First-principles data

ordered Ta0.75Nb0.25Ru (I4/mmm)
functional: r²SCAN
remark: doubtful: the cell and its end members may not have kept one structure
energy of mixing from TaRu and NbRu in the P4/mmm structure: 0.112 meV/atom